DFT results

According to LDA, Li2ZrN2 (P-3m1) (+1.6% biaxial strain in the (0001) plane) has a hole effective mass mh* harmonically averaged over directions of 0.488 mₑ, a strain-induced change in total energy of 5.913 meV/atom and a half-trace of the in-plane stress tensor (compression negative) of 6.388 GPa. At the GGA-PBEsol level, rock-salt strontium monosulfide shows a hole effective mass mh* harmonically averaged over directions of 0.502 mₑ, a VRH shear modulus G of 34.66 GPa, an E_Hill of 85.47 GPa, a C11 of 123.0 GPa and a C12 of 18.56 GPa. According to LDA, TiSiC2 (P3m1) (+2% uniaxial strain along [0001], other dimensions held) has a hole effective mass mh* harmonically averaged over directions of 0.327 mₑ, a strain-induced change in total energy of 2.472 meV/atom and a tension-positive uniaxial stress of 3.838 GPa. At the GGA-PBE level, trigonal AlGa2N3 (No. 156) (biaxial ε∥ = +3%, (0001) plane) shows a hole effective mass mh* harmonically averaged over directions of 0.440 mₑ, a strain-induced change in total energy of 25.12 meV/atom and a half-trace of the in-plane stress tensor (compression negative) of 11.51 GPa. According to TPSS, rhombohedral rubidium dichloroiodate (No. 166) (using the CsICl2 cell parameters) has a hole effective mass mh* harmonically averaged over directions of 1.574 mₑ. According to r²SCAN, zinc-blende CdTe (F-43m) (+3% uniaxial strain along [001]) has a hole effective mass mh* harmonically averaged over directions of 0.202 mₑ, a strain-induced change in total energy of 2.450 meV/atom and a tension-positive uniaxial stress of 0.776 GPa. Experiment gives unstrained CdTe (zincblende, F-43m) a hole mass of 0.63 m_e (300 K). At the MS2 level, half-Heusler NiTiSi shows a hole effective mass mh* harmonically averaged over directions of 1.079 mₑ. According to GLLB-SC, zinc-blende GaP (F-43m) (at 1 GPa) has a hole effective mass mh* harmonically averaged over directions of 0.245 mₑ. Experimentally, GaP (F-43m) at ambient pressure has a hole mass of 0.6 m_e (weighted average). At the PBE+D3 level, magnesite (magnesium carbonate) shows a hole effective mass mh* harmonically averaged over directions of 3.293 mₑ. According to WC, AlB2P2As (I-4m2) has a hole effective mass mh* harmonically averaged over directions of 0.282 mₑ, a VRH shear modulus G of 88.24 GPa, an E_Hill of 214.1 GPa, a C11 of 254.6 GPa and a C12 of 32.07 GPa. At the non-SCC DFTB (tight binding) level, BN (F-43m) (+2% biaxial strain in the (111) plane, other dimensions held) shows a hole effective mass mh* harmonically averaged over directions of 0.634 mₑ, a strain-induced change in total energy of 10.81 meV/atom and a half-trace of the in-plane stress tensor (compression negative) of 12.88 GPa. According to GGA-PBEsol, tetragonal Al2GaAs2Sb (No. 119) has a hole effective mass mh* harmonically averaged over directions of 0.153 mₑ, a VRH shear modulus G of 35.54 GPa, an E_Hill of 89.90 GPa, a C11 of 118.2 GPa and a C12 of 25.26 GPa.